{"compound": "(0001) Ni₃InSnS₂ surface", "space_group": "#166", "system": "sites: 2", "method": "the study of adsorption in the RPA (on RPBE's orbitals and structures)", "RPA energy of atop CO relative to its most stable non-atop site [eV]": 0.25}
{"compound": "(112̄0) NiAs-type PtBi surface", "system": "sites: 2", "method": "the study of adsorption in the RPA (on RPBE's orbitals and structures)", "RPA energy of atop CO relative to its most stable non-atop site [eV]": 0.06}
{"compound": "(001) Ni₂PtSi₆ surface", "space_group": "#15", "system": "sites: 2", "method": "the study of adsorption in the RPA (on RPBE's orbitals and structures)", "RPA energy of atop CO relative to its most stable non-atop site [eV]": -0.10}
{"compound": "Ti2Pd9Sb", "space_group": "P4/mmm", "system": "(001) surface", "method": "the study of adsorption in the RPA (on RPBE's orbitals and structures)", "RPA energy of atop CO relative to its most stable non-atop site [eV]": 0.08}
{"compound": "(112̄0) Ni₂ZnSn₂ surface", "space_group": "#164", "system": "sites: 2", "method": "the study of adsorption in the RPA (on RPBE's orbitals and structures)", "RPA energy of atop CO relative to its most stable non-atop site [eV]": -0.63}
{"compound": "(0001) LaPd₅Sb surface", "space_group": "#148", "method": "the study of adsorption in the RPA (on RPBE's orbitals and structures)", "RPA energy of atop CO relative to its most stable non-atop site [eV]": -0.02}
{"compound": "(010) Ni₄GaP surface", "space_group": "#26", "method": "the study of adsorption in the RPA (on RPBE's orbitals and structures)", "RPA energy of atop CO relative to its most stable non-atop site [eV]": -0.27, "E(top) − E(best other site) for H in the RPA [eV]": 0.32}
{"compound": "(001) TiTaReAu surface", "space_group": "#129", "system": "sites: 2", "method": "the study of adsorption in the RPA (on RPBE's orbitals and structures)", "RPA energy of atop CO relative to its most stable non-atop site [eV]": -0.17}
{"compound": "(201̄) Pd₅Bi₂ surface", "space_group": "#12", "method": "the study of adsorption in the RPA (on RPBE's orbitals and structures)", "RPA energy of atop CO relative to its most stable non-atop site [eV]": -0.02}
{"compound": "(0001) WRu₃ surface", "space_group": "#187", "method": "the study of adsorption in the RPA (on RPBE's orbitals and structures)", "RPA energy of atop CO relative to its most stable non-atop site [eV]": -0.15}
{"compound": "(001) RuPt surface", "space_group": "#123", "method": "the study of adsorption in the RPA (on RPBE's orbitals and structures)", "RPA energy of atop CO relative to its most stable non-atop site [eV]": 0.11, "E(top) − E(best other site) for H in the RPA [eV]": 0.25}
{"compound": "ZrNbGa4", "space_group": "C2/m", "system": "(11-1) surface, sites: 2", "method": "the study of adsorption in the RPA (on RPBE's orbitals and structures)", "RPA energy of atop CO relative to its most stable non-atop site [eV]": 0.02}
{"compound": "ScMg4NbRh4", "space_group": "Cmmm", "system": "(010) surface, sites: 2", "method": "the study of adsorption in the RPA (on RPBE's orbitals and structures)", "RPA energy of atop CO relative to its most stable non-atop site [eV]": 0.16}
{"compound": "(311) Ti₂Ir₂PtZn surface", "space_group": "#65", "method": "the study of adsorption in the RPA (on RPBE's orbitals and structures)", "RPA energy of atop CO relative to its most stable non-atop site [eV]": -0.23}
{"compound": "(110) NaSrPd₄Si₄ surface", "space_group": "#65", "method": "the study of adsorption in the RPA (on RPBE's orbitals and structures)", "RPA energy of atop CO relative to its most stable non-atop site [eV]": -0.08}
{"compound": "(101̄0) Nb₃Mo₂Si₃C surface", "space_group": "#193", "system": "sites: 2", "method": "the study of adsorption in the RPA (on RPBE's orbitals and structures)", "RPA energy of atop CO relative to its most stable non-atop site [eV]": -0.22}